Calculated properties

hydrogen-passivated Si(100)-2×1 surface with a single H on every dimer atom, In atom (in Cl3In; bonded to 3 Cl, and to Si of the surface) of reacted InCl3 (inserted into a surface Si-Si bond), coverage 0.85 × 10¹⁴ cm⁻²; r²SCAN+rVV10 (remark: other products may be lower); min. In-Cl bond distance 2.35 Å; d_max(In–Cl) 2.73 Å; adsorbate–substrate bond distance d(In–Si) 2.55 Å; vertical offset Δz from the highest non-H atom of the pre-adsorption surface 2.4 Å